Formula  Case  Theory  Remark  d(H–N) at the defect [Å]  H...N separation between the hydrogen of the defect and the closest acceptor it points towards [Å]
wurtzite gallium(III) nitride  vacant Ga site next to an interstitial H atom, defect charge -2, Cs point symmetry  HSE06 at r2SCAN's lattice  -  1.030  2.571
beta-silicon nitride  P replacing Si next to an interstitial H atom, q = -2, point group C1  PBEsol at r2SCAN's lattice  -  1.044  1.938
h-boron nitride  vacant B site next to an interstitial H atom, at the measured lattice, charge -2, C1 symmetry  HSE06  the structure may be metastable in r2SCAN  1.052  1.677
w-aluminum nitride  vacant Al site next to an interstitial H atom, defect charge -2, Cs point symmetry  HSE06 at r2SCAN's lattice  -  1.033  2.536